| crystal | case | functional | remark | oxygen-17 quadrupolar coupling C_Q [MHz] | asymmetry η<sub>Q</sub> of the quadrupole coupling tensor |
|---|---|---|---|---|---|
| InGaZnO<sub>4</sub> in the amorphous state | O atom (of a hydroxyl; neighbours Zn at 2.05 Å (which has 4 O), Zn at 2.09 Å (5 O), In at 2.28 Å (6 O); H at 0.971 Å; 0.97 Å from the defect) at interstitial H (charge +1; as a hydroxyl; nearest metals Zn at 2.3 Å, Zn at 2.3 Å, Zn at 2.5 Å, In at 2.6 Å and Ga at 2.9 Å) | r2SCAN meta-GGA | such values missed their lab check; a learned potential made the glass | -5.69 | 0.24 |